Simulation summary

With r²SCAN molecular dynamics, we obtain for the recoil ejection of SiO3 from the surface of β-Si<sub>3</sub>N<sub>4</sub>(10-10), initially bare, with 2 N replaced by 3 O at 3.0 per nm² (27.13 eV outward normal kick, whole SiO<sub>3</sub> moiety with shared ligands, anchored by 1 Si-N and 3 O-Si bonds, Si 1.04 Å below the highest atom, 1.32 nm² cell, 0 K, 1 trajectory) a rise of the SiO3 (at 66.2 fs) of 3.56 Å, a rise of the SiO3 (at 78.61 fs) of 4.01 Å, a rise of the SiO3 (at 93.87 fs) of 4.51 Å and a rise of the SiO3 (at 110.17 fs) of 5.03 Å.